Computed values

r2SCAN ΔSCF on r2SCAN+rVV10 geometries run on bare (111)-oriented rhodium surface, surface Rh atom (bonded to 9 Rh, and to Al of the adsorbate; level with the adsorbate-free surface's top heavy atom) beside reacted AlMe2Cl (split into CH3AlCl (on Rh) and CH3 (on Rh)), adsorbed at an areal density of 1.01/nm² (remark: its lab check passed, but had no case like this; other products may be lower) finished: Fermi-referenced Rh 3d5/2 XPS binding energy calibrated to a single measured peak = 306.88 eV, Rh 3d5/2 relative binding energy (substrate line set to zero) = -0.34 eV, initial-state term of ΔEB(Rh 3d5/2) relative to the substrate line = -0.53 eV, final-state contribution to the Rh 3d5/2 core-level shift relative to the substrate peak = 0.19 eV